DFT-HSE06 predicts that ZnMnSe2 [No. 122] has a computed minimum direct band gap of 2.95 eV.